When Sr4Fe6WO16 in Fmm2 is calculated with PBE+U, the magnetic moment is 0.00 μB per atom.
We ran B3LYP on FeSO4 in Pnma and found that its magnetic moment is 0.67 μB per atom.
We ran r2SCAN+rVV10 on ReSTe in #187 and found that its magnetic moment is 0.16 μB per atom.
We ran vdW-DF2 on VPtTe4 in #12 and found that its magnetic moment is 0.26 μB per atom.